{"formula": "HfMoTi2O8", "sg": "Cmmm", "xc": "BLYP", "density of states N(E) averaged over approximately EF ± 0.4 eV [states/eV per atom]": 0.307, "spin polarization P close to the Fermi level [%]": 63.17, "largest local spin magnetic moment μ_spin [Bohr magnetons]": 1.364}
{"formula": "AlScN2", "sg": "P3m1", "xc": "DFT-PBEsol", "formation enthalpy [eV per atom]": -1.66}
{"formula": "h-BN", "case": "(0001) plane strained biaxially by +1.2%", "xc": "DFT (LDA)", "strain energy Es [meV/atom]": 8.630, "⟨σ∥⟩ (tension positive) [GPa]": 12.79}
{"formula": "In2Al2As2SbP", "sg": "P1", "case": "ordered, space group P1, 67% unlike pairs", "xc": "DFT-PBEsol", "effective mass of electrons [m_0]": 0.04}